Computed values

| formula | space group | case | functional | hole mass (harmonic mean over directions) [m_e] |
|---|---|---|---|---|
| CdBiO2F | P21/m | - | MVS | 1.559 |
| C6H5NO3 | P2_1/m | P = 1 GPa | vdW-DF3-opt1 | 2.445 |